{"compound": "ordered SrGa1.5Al2.5", "space_group": "#115", "method": "GAM", "mean density of states in a window of roughly ±0.2 eV centred on E_F [states/eV per atom]": 0.395}
{"compound": "HfMo2N", "space_group": "Cmmm", "method": "r2SCAN", "mean density of states in a window of roughly ±0.2 eV centred on E_F [states/eV per atom]": 0.721, "average Fermi velocity [10⁵ m/s]": 3.720, "isotropically averaged Drude plasma energy [eV]": 5.174, "direction-averaged ρλ [10⁻¹⁶ Ω m²]": 8.858}
{"compound": "PtAuSn4", "space_group": "#123", "method": "PBEsol", "mean density of states in a window of roughly ±0.2 eV centred on E_F [states/eV per atom]": 0.448, "Voigt–Reuss–Hill shear modulus [GPa]": 12.68, "VRH Young's modulus [GPa]": 36.36, "C11 [GPa]": 108.5, "C12 [GPa]": 91.08, "C13 [GPa]": 73.37}
{"compound": "IrRuCu2Al4", "space_group": "#35", "method": "PBEsol", "mean density of states in a window of roughly ±0.2 eV centred on E_F [states/eV per atom]": 0.332, "Voigt–Reuss–Hill shear modulus [GPa]": 89.67, "VRH Young's modulus [GPa]": 231.1, "ν_VRH": 0.288, "polycrystalline longitudinal sound velocity [km s⁻¹]": 6.017, "v_t (polycrystal) [km s⁻¹]": 3.281}
{"compound": "WTi4C5", "space_group": "I4/m", "method": "r2SCAN", "mean density of states in a window of roughly ±0.2 eV centred on E_F [states/eV per atom]": 0.263}
{"compound": "Zr3Sb", "space_group": "Pm-3m", "method": "HSE06", "mean density of states in a window of roughly ±0.2 eV centred on E_F [states/eV per atom]": 1.122, "average Fermi velocity [10⁵ m/s]": 3.060}
{"compound": "ZrPt3Si2", "space_group": "#191", "system": "with the lattice vectors of ZrCo3Si2", "method": "AM05", "mean density of states in a window of roughly ±0.2 eV centred on E_F [states/eV per atom]": 0.367}
{"compound": "La2MgZnN", "space_group": "#123", "system": "P = 4.5 GPa", "method": "LDA", "mean density of states in a window of roughly ±0.2 eV centred on E_F [states/eV per atom]": 0.656}
{"compound": "TaMoN2", "space_group": "#25", "method": "PBEsol", "mean density of states in a window of roughly ±0.2 eV centred on E_F [states/eV per atom]": 0.376, "average Fermi velocity [10⁵ m/s]": 4.578, "Voigt–Reuss–Hill shear modulus [GPa]": 203.8, "VRH Young's modulus [GPa]": 515.7, "isotropically averaged Drude plasma energy [eV]": 4.796, "direction-averaged ρλ [10⁻¹⁶ Ω m²]": 11.13}
{"compound": "HfAu4Si", "space_group": "Cmmm", "system": "on the lattice of HfAu4Ga", "method": "HSE03", "mean density of states in a window of roughly ±0.2 eV centred on E_F [states/eV per atom]": 0.175}
{"compound": "Ba2Zn2SiPb", "space_group": "#187", "method": "LAK", "mean density of states in a window of roughly ±0.2 eV centred on E_F [states/eV per atom]": 0.260}
{"compound": "ZrNbSb", "space_group": "#139", "system": "(100) in-plane biaxial strain of +2%, no out-of-plane cell relaxation", "method": "LDA", "mean density of states in a window of roughly ±0.2 eV centred on E_F [states/eV per atom]": 0.610}
{"compound": "ScIr2Ga2", "space_group": "#139", "method": "vdW-DF", "mean density of states in a window of roughly ±0.2 eV centred on E_F [states/eV per atom]": 0.539}
{"compound": "Sc3IrGaAl2Ge2", "space_group": "Amm2", "method": "r2SCAN", "mean density of states in a window of roughly ±0.2 eV centred on E_F [states/eV per atom]": 0.260}
{"compound": "Ta6NiPt3", "space_group": "#38", "system": "(100) biaxial strain, ε = -1.5%", "method": "r2SCAN", "mean density of states in a window of roughly ±0.2 eV centred on E_F [states/eV per atom]": 0.732, "strain energy per atom [meV/atom]": 9.496, "average in-plane stress (tensile positive) [GPa]": -6.583}
{"compound": "VGaCo2", "space_group": "#123", "method": "LDA", "mean density of states in a window of roughly ±0.2 eV centred on E_F [states/eV per atom]": 1.276, "average Fermi velocity [10⁵ m/s]": 1.873, "DOS spin polarization near E_F [%]": 12.97, "max. atomic spin moment m_s [μ_B]": 0.470}
{"compound": "SrAg5Cd", "space_group": "I-4m2", "method": "AM05", "mean density of states in a window of roughly ±0.2 eV centred on E_F [states/eV per atom]": 0.412}
{"compound": "Sr2Ge3Al5", "space_group": "#115", "method": "HSE06", "remark": "doubtful", "mean density of states in a window of roughly ±0.2 eV centred on E_F [states/eV per atom]": 0.328}
{"compound": "Ag3InCu2Sn2", "space_group": "#38", "system": "with the lattice vectors of Ag3AuCu2Sn2", "method": "r2SCAN", "mean density of states in a window of roughly ±0.2 eV centred on E_F [states/eV per atom]": 0.249}
{"compound": "SrCu2Cd", "space_group": "#166", "method": "r2SCAN", "mean density of states in a window of roughly ±0.2 eV centred on E_F [states/eV per atom]": 0.406, "average Fermi velocity [10⁵ m/s]": 7.983, "isotropically averaged Drude plasma energy [eV]": 5.960, "in-plane Drude plasma frequency [eV]": 6.794, "Drude plasma energy ħω_p along the c axis [eV]": 3.776, "direction-averaged ρλ [10⁻¹⁶ Ω m²]": 12.56}
{"compound": "RuAl3", "space_group": "#223", "method": "HSE06", "mean density of states in a window of roughly ±0.2 eV centred on E_F [states/eV per atom]": 0.303}
{"compound": "LuO3", "space_group": "#63", "system": "(001) biaxial strain, ε = +2%", "method": "optB88-vdW", "mean density of states in a window of roughly ±0.2 eV centred on E_F [states/eV per atom]": 1.089}
{"compound": "CaNbP", "space_group": "#129", "system": "with the lattice vectors of CaZrP", "method": "WC", "mean density of states in a window of roughly ±0.2 eV centred on E_F [states/eV per atom]": 0.926}
{"compound": "Gd3YO", "space_group": "#221", "system": "P = 0.5 GPa", "method": "PBEsol+SOC", "mean density of states in a window of roughly ±0.2 eV centred on E_F [states/eV per atom]": 1.169, "max. atomic spin moment m_s [μ_B]": 6.818, "highest atom-resolved orbital moment m_L in absolute value [μ_B]": 0.059}
{"compound": "In3Ga2P3Bi2", "space_group": "#160", "method": "HSE06", "mean density of states in a window of roughly ±0.2 eV centred on E_F [states/eV per atom]": 0.165}
{"compound": "NiAuIn2", "space_group": "#164", "method": "r2SCAN+rVV10", "mean density of states in a window of roughly ±0.2 eV centred on E_F [states/eV per atom]": 0.399, "average Fermi velocity [10⁵ m/s]": 9.016}
{"compound": "ScAl2B6", "space_group": "#191", "method": "PBEsol", "mean density of states in a window of roughly ±0.2 eV centred on E_F [states/eV per atom]": 0.180, "Voigt–Reuss–Hill shear modulus [GPa]": 151.8, "VRH Young's modulus [GPa]": 362.6, "C11 [GPa]": 532.5, "C12 [GPa]": 104.6, "C13 [GPa]": 39.58}
{"compound": "NiF3", "space_group": "#167", "system": "with the lattice vectors of PdF3", "method": "HSE12s", "remark": "doubtful: it relaxed to a cell whose proportions differ from the given one's by over 8%", "mean density of states in a window of roughly ±0.2 eV centred on E_F [states/eV per atom]": 0.140, "DOS spin polarization near E_F [%]": 100, "max. atomic spin moment m_s [μ_B]": 1.473}
{"compound": "ZrNiAuAl", "space_group": "#164", "method": "LDA", "mean density of states in a window of roughly ±0.2 eV centred on E_F [states/eV per atom]": 0.494}
{"compound": "AgO", "space_group": "P42/mmc", "method": "HSE06", "mean density of states in a window of roughly ±0.2 eV centred on E_F [states/eV per atom]": 0.256, "average Fermi velocity [10⁵ m/s]": 6.397}
{"compound": "MgY2ScN", "space_group": "#123", "method": "LDA", "mean density of states in a window of roughly ±0.2 eV centred on E_F [states/eV per atom]": 0.750}
{"compound": "Ti2N", "space_group": "#162", "method": "PBEsol", "mean density of states in a window of roughly ±0.2 eV centred on E_F [states/eV per atom]": 0.832, "Voigt–Reuss–Hill shear modulus [GPa]": 105.7, "VRH Young's modulus [GPa]": 272.4, "C11 [GPa]": 379.5, "C12 [GPa]": 136.9, "C13 [GPa]": 132.1}